First-principles data

According to our DFT code (LDA), the Sc3Si5/Si interface with 1/3 ML In in plane 1 and a doping concentration of 3 × 10²⁰ cm⁻³ has a work of separation W_sep of 2.91 J m-2, a depth of the Fermi level EF inside the slab's energy bands of 0.00 eV, a log₁₀ ρc,n of -9.23 Ω cm² and a log10 specific contact resistivity, p-type of -8.88 Ω cm². At the PBE level, the NbC/2.4 nm HfO2/0.4 nm SiO2 gate stack (cap plane: 1 Al + 2 Zr, O-plane vacancies: 3, contact-plane vacancies: 4, 2nd plane: 2 N) shows a work of separation W_sep of 7.88 J m-2. According to PBE, TaC metal gate on 2.75 nm HfO2 over a 0.5 nm SiO2 interfacial layer (3 N incorporated in the O plane, 1 Mo and 3 Ru in the contact plane) has a work of separation W_sep of 4.91 J m-2. According to PBE, the type-A NiSi2/Si interface with Pt first, 1/3 ML Sb in plane 0 and a doping concentration of 3 × 10²⁰ cm⁻³ has a work of separation W_sep of 2.15 J m-2. According to PBE, MoC on 2.2 nm HfO2 and 1 nm SiO2, cap plane with 2 Y, contact plane with 3 Ta and 1 Ti has a work of separation W_sep of 5.15 J m-2. At the DFT code (PBE) level, Y3Si5/Si (La first, Ga fraction 2/3 in plane 1, doping 2.5 × 10²⁰ cm⁻³) shows a work of separation W_sep of 2.27 J m-2, a depth of the Fermi level EF inside the slab's energy bands of 0.00 eV and a log10 specific contact resistivity, p-type of -8.76 Ω cm². According to VASP (PBEsol), Ag Σ5(210) with B and Zr has a work of separation W_sep of 2.31 J m-2 and a GB expansion of 0.940 Å. According to VASP (PBEsol), a Σ7(21-30) titanium bicrystal with Ni solute at the interface has a work of separation W_sep of 3.80 J m-2, an E_seg of -0.853 eV per solute and a segregation energy of the least favorably bound solute of -0.853 eV. At the VASP (PBEsol) level, Ru Σ7(21-30) with two B shows a work of separation W_sep of 5.95 J m-2, an E_seg of -2.37 eV per solute and a grain boundary embrittling potency of -0.194 eV per solute. At the PBEsol level, the type-B CoSi2/Si interface at a doping concentration of 3 × 10²⁰ cm⁻³ shows a work of separation W_sep of 3.14 J m-2. At the PBEsol rigid separation level, the WC-gated stack (high-k: 2.8 nm HfO2, IL: 0.4 nm SiO2) incorporating 1 N (O plane) and 2 Pt (contact plane) shows a work of separation W_sep of 4.58 J m-2. At the DFT code (PBE) level, Au Σ5(310) with Y and Zn shows a work of separation W_sep of 1.76 J m-2, an E_seg of -0.471 eV per solute and a GB expansion of 1.68 Å.